Computed values

We ran rev-vdW-DF2//r2SCAN+rVV10 on the reaction O-H* + Ru(dmpd)2 → O-Ru(dmpd)* + Hdmpd (Ru(dmpd)2 = bis(2,4-dimethylpentadienyl)ruthenium) at a full inhibitor layer of bis(dimethylamino)dimethylsilane (bound by SiMe2(NMe2)2 + H* → SiC4H12N* + C2H7N; 2.1 per nm²), less one molecule per cell, on a-SiO₂ with an OH site density of 4.1 sites/nm² (1.45 nm² cell) (remark: not checked against measurements; one patch of a glass that a learned potential made; the reference layer relaxed to a lower form; the slab has a lower form) and found that its ΔE_TS (vs. separated reactants) is 0.72 eV, its reaction barrier from the adsorbed state is 1.43 eV, its transition-state destabilization by the inhibitor (positive if raised), inhibited minus uninhibited surface at their respective best sites is 0.54 eV, its energy of the adsorbed products relative to the separated reactants is -0.24 eV and its energy of the separated products relative to the separated reactants is 1.14 eV.

We ran rev-vdW-DF2//r2SCAN+rVV10 on the reaction N-H* + MoCl5 → N-MoCl4* + HCl at a full inhibitor layer of octylphosphonic acid (bound by OctPO3H2 + NH2* → PC8H18O3* + NH3; 4.3 per nm²) on amorphous Si3N4 with 4.3 NH2 and 4.3 NH per nm² (1.16 nm² cell) (remark: not checked against measurements; from a constrained structure, not a true saddle; its edge-sharing tetrahedra may be unusually reactive; one patch of a glass that a learned potential made; other bonds change too; the slab has a lower form) and found that its ΔE_TS (vs. separated reactants) is 4.54 eV, its reaction barrier from the adsorbed state is 5.00 eV and its transition-state destabilization by the inhibitor (positive if raised), inhibited minus uninhibited surface at their respective best sites is 5.38 eV.

When the reaction Ru(PhEt)(Et-chd) → Ru(PhEt)* + Et-chd* (Ru(PhEt)(Et-chd) = (1-ethyl-1,4-cyclohexadiene)(ethylbenzene)ruthenium) at a full inhibitor layer of pyridine (bound by pyridine → pyridine*; 2.5 per nm²), less one molecule per cell, on clean (0001) surface of ruthenium (1.57 nm² cell) is calculated with optB88-vdW//r2SCAN+rVV10 (remark: not checked against measurements; the top may be a constrained point on the way into the layer), the ΔE_TS (vs. separated reactants) is -0.91 eV and the transition-state destabilization by the inhibitor (positive if raised), inhibited minus uninhibited surface at their respective best sites is 0.91 eV.

When the reaction [C6H6N]* + MoO2Cl2 → Cl* + [C6H6N]MoO2Cl at a full inhibitor layer of aniline (bound by aniline + OH* → C6H6N* + H2O; 4.2 per nm²), less one molecule per cell, on a-HfO₂ with an OH site density of 6.7 sites/nm² (1.19 nm² cell) is calculated with r2SCAN+rVV10 (remark: not checked against measurements; from a constrained structure, not a true saddle; one patch of a glass that a learned potential made; the constraint may raise the top), the ΔE_TS (vs. separated reactants) is -0.05 eV and the reaction barrier from the adsorbed state is 1.24 eV.

When the reaction Hf(NMe2)4 → C8H23HfN4* + H* (by C-H scission; Hf(NMe2)4 = tetrakis(dimethylamido)hafnium) at a full inhibitor layer of CF3COOH (bound by CF3COOH → C2O2F3* + ½ H2; 6.1 per nm²), less one molecule per cell, on bare Cu(111) (1.48 nm² cell) is calculated with r2SCAN+rVV10 (remark: not checked against measurements), the ΔE_TS (vs. separated reactants) is -0.65 eV, the reaction barrier from the adsorbed state is 0.55 eV and the energy of the adsorbed products relative to the separated reactants is -1.55 eV.

When the reaction OH* + aniline → NHPh* + H2O on hydroxylated m-ZrO₂(1̄11) with 4.5 × 10¹⁴ bridging OH/cm² (1.33 nm² cell) is calculated with ωB97M-V//r2SCAN+rVV10 (remark: r2SCAN+rVV10 missed its lab check on barriers), the ΔE_TS (vs. separated reactants) is -1.17 eV.

When the reaction O-[C3H9Si]* + MoCl5 → O-MoCl4* + [C3H9Si]Cl at a full inhibitor layer of (dimethylamino)trimethylsilane (bound by SiMe3(NMe2) + H* → SiC3H9* + C2H7N; 3.9 per nm²) on amorphous Ta2O5 with 4.7 OH per nm² (1.27 nm² cell) is calculated with rev-vdW-DF2//r2SCAN+rVV10 (remark: not checked against measurements; a higher saddle may lie on the way; an unconfirmed saddle; one patch of a glass that a learned potential made; other bonds change too; the slab has a lower form), the ΔE_TS (vs. separated reactants) is 2.44 eV and the reaction barrier from the adsorbed state is 2.93 eV.

When the reaction MoOF4 → MoOF3* + F* at a full inhibitor layer of (dimethylamino)trimethylsilane (bound by SiMe3(NMe2) → SiC5H14N* + ½ H2; 2.0 per nm²) on bare Mo(110) (1.54 nm² cell) is calculated with optB88-vdW//r2SCAN+rVV10 (remark: not checked against measurements; the inhibitors move aside, over an unknown barrier), the ΔE_TS (vs. separated reactants) is -3.09 eV, the reaction barrier from the adsorbed state is 0.07 eV and the energy of the adsorbed products relative to the separated reactants is -3.18 eV.

We ran optB88-vdW//r2SCAN+rVV10 on the reaction O-H* + Mo(PhEt)2 → O-Mo(PhEt)(PhEt·H)* (Mo(PhEt)2 = bis(ethylbenzene)molybdenum) at a full inhibitor layer of (dimethylamino)trimethylsilane (bound by SiMe3(NMe2) + H* → SiC3H9* + C2H7N; 2.7 per nm²) on a-Al₂O₃ with an OH site density of 7.2 sites/nm² (1.11 nm² cell) (remark: not checked against measurements; a spectator ligand has slipped on or left its metal; one patch of a glass that a learned potential made; the slab has a lower form) and found that its ΔE_TS (vs. separated reactants) is 3.07 eV, its transition-state destabilization by the inhibitor (positive if raised), inhibited minus uninhibited surface at their respective best sites is 3.04 eV and its energy of the adsorbed products relative to the separated reactants is 1.94 eV.

We ran r2SCAN+rVV10 on the reaction Mo(cht)(CO)3 → C10H7MoO3* + H* (by C-H scission; Mo(cht)(CO)3 = tricarbonyl(cycloheptatriene)molybdenum) on clean (001) surface of C54-TiSi₂ (1.57 nm² cell) (remark: this method missed its lab check on barriers; a lower path may exist; other bonds change too; the slab has a lower form) and found that its ΔE_TS (vs. separated reactants) is -2.08 eV and its largest on-path barrier, referenced to a local minimum along the path is 1.20 eV.

We ran r2SCAN+rVV10 on the reaction Ru(EtCp)2 → Ru(EtCp)* + EtCp* (Ru(EtCp)2 = bis(ethylcyclopentadienyl)ruthenium) at a full inhibitor layer of pyridine (bound by pyridine → C5H4N* + ½ H2; 4.7 per nm²), less one molecule per cell, on bare W(110) (1.48 nm² cell) (remark: not checked against measurements; a spectator ligand has slipped on or left its metal; from a constrained structure, not a true saddle; the inhibitors move aside, over an unknown barrier; the true top may be higher) and found that its ΔE_TS (vs. separated reactants) is 1.44 eV, its reaction barrier from the adsorbed state is 2.75 eV and its transition-state destabilization by the inhibitor (positive if raised), inhibited minus uninhibited surface at their respective best sites is 4.86 eV.

We ran PBE0-D3(BJ) on r2SCAN+rVV10 geometries on the reaction Al-O + H2O → Al-OH + H-O of one molecule with one Al-O bond in Al₂SiO₅ with an amorphous structure (at one 1.7 Å bond picked for a low transition state and for a low product, with the attacked Al bonded to 4 O, and the leaving O to 2 Al at an angle of 126° to the bond) (remark: barely checked against measurements; a learned potential made the glass; other bonds change too; probably about 0.2 eV too low, to judge by coupled cluster on molecules; the search is unsure in glasses with a metal; the attacked bond doesn't fully break) and found that its E_TS (vs. free gas + empty glass) is -1.03 eV.

We ran r2SCAN on r2SCAN+rVV10 geometries on the reaction P-O + HCl → P-Cl + H-O of one molecule with one P-O bond in amorphous phosphosilicate with a 1:8 phosphorus-to-silicon atom ratio (represented by Si₃₂P₄O₇₄) (at one 1.56 Å bond picked as typical, with the attacked P bonded to 4 O, and the leaving O to 1 P and 1 Si at an angle of 144° to the bond) (remark: barely checked against measurements; the glass is a bond-switching model; other bonds change too; probably about 0.2 eV too low, to judge by coupled cluster on molecules; the highest of 2 saddles; a higher saddle may lie on the way) and found that its E_TS (vs. free gas + empty glass) is 2.54 eV and its activation energy E_a from the lowest-energy pre-reaction state at the bond is 2.76 eV.

We ran r2SCAN+rVV10 on the reaction [C5H7O2]* + Ru(EtCp)(dmpd) → dmpd* + [C5H7O2]Ru(EtCp)* (Ru(EtCp)(dmpd) = (2,4-dimethylpentadienyl)(ethylcyclopentadienyl)ruthenium) at a full inhibitor layer of acetylacetone (enol) (bound by Hacac → C5H7O2* + ½ H2; 3.4 per nm²), less one molecule per cell, on bare TiN(100) surface (1.78 nm² cell) (remark: not checked against measurements; a structure isn't fully relaxed; from a constrained structure, not a true saddle) and found that its ΔE_TS (vs. separated reactants) is 4.77 eV.